Calculated properties

tetragonal InLiO [P4/mmm] / MACE-MPA-0 (machine-learned potential) / G<sub>VRH</sub>: 31.23 GPa / VRH-averaged elastic modulus E: 81.80 GPa / max. Γ phonon freq. (computed cell): 362.2 cm-1
monoclinic ordered GaP<sub>0.25</sub>Sb<sub>0.5</sub>As<sub>0.25</sub> [Pm] / DFT (PBEsol) / G<sub>VRH</sub>: 37.76 GPa / VRH-averaged elastic modulus E: 93.89 GPa / Poisson's ratio (Voigt–Reuss–Hill average): 0.243 / calculated Vickers hardness (empirical relation): 5.702 GPa / polycrystalline P-wave velocity: 4.590 km/s / polycrystalline transverse sound velocity: 2.674 km/s
orthorhombic ordered GaP<sub>0.4</sub>As<sub>0.4</sub>Sb<sub>0.2</sub> [Imm2] / SevenNet-l3i5+D3(BJ) (machine-learned potential) / G<sub>VRH</sub>: 29.70 GPa / VRH-averaged elastic modulus E: 77.70 GPa / Poisson's ratio (Voigt–Reuss–Hill average): 0.308 / calculated Vickers hardness (empirical relation): 4.485 GPa / polycrystalline P-wave velocity: 4.632 km/s / polycrystalline transverse sound velocity: 2.440 km/s
Ti3NbCo12 [Cmmm] / PET-OMat-S (machine-learned potential) / G<sub>VRH</sub>: 92.54 GPa / VRH-averaged elastic modulus E: 238.2 GPa / Poisson's ratio (Voigt–Reuss–Hill average): 0.287 / polycrystalline P-wave velocity: 6.055 km/s / polycrystalline transverse sound velocity: 3.310 km/s / Debye temperature Θ<sub>D</sub> from the average sound velocity: 485.5 K